First-principles data

crystal, case, theory, remark, zero-point shift in the diffusion activation energy [eV]
single S atom inserted into amorphous TiN, averaged over the simulated samples, r2SCAN, "not checked against measurements; a site's energy may be too low, if the glass itself settled; a most stable site has a host atom moved to another place, and a lower one may have been missed; an unconverged hop may be higher; one hop may have a higher saddle; a learned potential made the glass", 0.00